r²SCAN gives the point defect Vac_V^× in HfVGe in P4/nmm (under vanadium-rich conditions) a defect formation energy (no ionic relaxation) of 2.40 eV and a total magnetic moment change ΔM of 1.4 μ_B. HSE06 gives the point defect V_Se in ordered ZnSe0.25S0.75 in P-43m a (2+/0) thermodynamic transition level above the valence band edge of 1.53 eV, a (2+/0) thermodynamic transition level below the conduction band edge of 1.53 eV, a (0/-) thermodynamic transition level above the valence band edge of 2.81 eV, a (0/-) thermodynamic transition level below the conduction band edge of 0.25 eV, a (-/2-) thermodynamic transition level above the valence band edge of 2.88 eV and a (-/2-) thermodynamic transition level below the conduction band edge of 0.18 eV. r²SCAN predicts that a ScNbIr2Sb2(001) slab in Pmn21 (terminated by a half layer of Ir over Ir and NbSb, from the bulk band edges) has a CBM depth below vacuum of 3.59 eV. r²SCAN with HSE06 band edges predicts that the point defect V_In in ordered In0.25Al0.75P in P-43m (in the growth limit that most favours this defect) (remark: further charges may be stable) has a formation energy with the Fermi level at midgap of 3.63 eV. r²SCAN+rVV10 gives the (011) surface of Ba2Bi3 in Immm (ending in half a plane of Bi over Ba) a Bi surface-atom displacement along the outward normal, referenced to the slab center of -0.44 Å. r²SCAN+rVV10 gives a Sr5Al2As6(010) slab in Pbam (terminated by a half layer of Sr over Sr and As) a workfunction of 2.66 eV. r²SCAN+rVV10 gives an antifluorite dipotassium telluride(110) slab (terminated by K2Te over K2Te) a specific surface energy of 0.29 J/m2. HSE06 predicts that Sb4O5Cl2 in P21/c has a calculated monolayer energy gap of 4.23 eV. r²SCAN predicts that the (10-10) surface of V3S4 in P63/m (ending in S over S and VS) has a workfunction of 5.43 eV. r²SCAN+rVV10 with HSE06 band edges gives Al vacancy in CaAl2Te4 in P4/nbm (site 2d at 0.75 0.25 0.5, in the growth that favours it most) (remark: further charges may be stable) a formation energy with the Fermi level at midgap of 1.63 eV. r²SCAN+rVV10 predicts that a Mn2TaS6(20-3) slab in C2/m (terminated by S (out of TaS2) over S (out of MnS2), MnS (out of MnS2), TaS (out of TaS2) and S) has an isotropic surface stress f (tensile positive) of 0.3 N/m. r²SCAN gives Sc2GeS in R-3m a minimum Sc–Ge interatomic distance of 2.69 Å and a minimum Sc–S interatomic distance of 2.69 Å. HSE06 predicts that the point defect V_Al in ordered In0.25Al0.75As in P-43m has an emission linewidth at 300 K for electron capture by the -1 charge state of 0.23 eV. r²SCAN predicts that SrCuAs in P63/mmc has an average volume per atom of 22.3 Å^3/atom. r²SCAN gives a neutral Ca vacancy in Ca3Ga2N4 in C2/c (site 4e at 0 0.1 0.25, Ca-rich) a defect formation energy of 4.49 eV. r²SCAN+rVV10 gives the (10-11) surface plane of ZnTe (zinc telluride) in P6422 (terminated by a half layer of Zn over Zn and Te) a Zn surface-atom displacement along the outward normal, referenced to the slab center of -0.77 Å. r²SCAN+rVV10 with HSE06 band edges predicts that the point defect As_Se in CuTiPSe5 in P-1 (2i, frac. coords. 0.09 0.08 0.29, growth conditions minimizing the defect's E_form) (remark: further charges may be stable) has an energy of formation for net charge +1 with the electron chemical potential at the VBM of 0.20 eV and an energy of formation for net charge 0 with the electron chemical potential at the VBM of 0.93 eV. r²SCAN with HSE06 band edges predicts that the point defect V_Ba in Ba3(BO3)As in P63/mmc (Wyckoff 4f, x = 1/3, y = 2/3, z = 0.6, chemical potentials most favourable to this defect) (remark: further charges may be stable) has an energy of formation for net charge -1 with the electron chemical potential at the VBM of 2.26 eV and an energy of formation for net charge -2 with the electron chemical potential at the VBM of 2.87 eV. HSE06 predicts that a nearest-neighbor Ca_Zr–F_i pair in monoclinic zirconium(IV) oxide in P21/c (remark: Ca_Zr–F_i can rearrange into a lower defect; F_i can rearrange into a lower defect) has an association energy ((Ca_Zr–F_i)′′′ from Ca_Zr′′ + F_i′, energy cost of separating the pair) of 0.12 eV. r²SCAN with HSE06 band edges predicts that the point defect Mn_Hf in HfGe2O6 in C2/c (in the growth limit that most favours this defect) (remark: further charges may be stable) has an energy of formation for net charge -1 with the electron chemical potential at the VBM of 4.17 eV and an energy of formation for net charge -2 with the electron chemical potential at the VBM of 8.50 eV. r²SCAN with HSE06 band edges predicts that the point defect V_Rh in BiRhSe in P213 (in the growth limit that most favours this defect) (remark: further charges may be stable) has an energy of formation for net charge +3 with the electron chemical potential at the VBM of 1.84 eV, an energy of formation for net charge +2 with the electron chemical potential at the VBM of 1.88 eV, an energy of formation for net charge +1 with the electron chemical potential at the VBM of 1.97 eV, an energy of formation for net charge 0 with the electron chemical potential at the VBM of 1.76 eV, an energy of formation for net charge -1 with the electron chemical potential at the VBM of 2.10 eV and an energy of formation for net charge -2 with the electron chemical potential at the VBM of 2.57 eV. r²SCAN gives the point defect Vac_Ti^× in Ti2V3Fe in R-3m (under titanium-rich conditions) (remark: ends as V on Ti's site beside a vacancy of V) a defect formation energy of 3.10 eV. r²SCAN gives the (10-10) surface of BaPt in P63/mmc (ending in Ba over 2 Pt) a Ba surface-atom displacement along the outward normal, referenced to the slab center of -0.07 Å. r²SCAN gives a nearest-neighbor Sn_In–V_As pair in CuAu-I ordered In0.5Ga0.5As (chemically ordered alloy) a (2+/0) thermodynamic transition level above the valence band edge of 0.32 eV.